Simulation summary

ordered Mg0.2Zn0.8Ag in P4/mmm, tetragonal was studied in r2SCAN meta-GGA, where its bulk modulus equals 97 GPa. Within r2SCAN meta-GGA, LuGa(BO3)2 in R-3, rhombohedral is found to have a volume of 9.9 Å³/atom.